Simulation summary

When InN (P63mc) is measured, the defect level above the valence band is 61 meV (for Mg, acceptor, approximate, low temperature, partially carrier-compensated layers, photoluminescence). We ran r2SCAN with HSE06 band edges on Mg on In's site in wurtzite InN (P63mc) and found that its acceptor level (-1/0) above E$_v$ is 0.04 eV and its acceptor level (-1/0) below E$_c$ is 0.63 eV.
We ran r²SCAN on a (100)-oriented surface of Ni1 Si64 (P-43m) (8 Si termination above NiSi$_8$, from the bulk band edges) and found that its E$_{vac}$ − E$_{CBM}$ is 4.26 eV.
We ran r2SCAN+rVV10 on the (10-11) surface of AlGeTe3 (P-31m) (ending in Te over Ge, from the bulk band edges) and found that its E$_{vac}$ − E$_{CBM}$ is 4.26 eV.
We ran r²SCAN on a (100)-oriented surface of cubic magnesium hexafluorozirconate (a half layer of F termination above MgZrF$_4$) and found that its surface energy per unit area is 0.41 J m-2.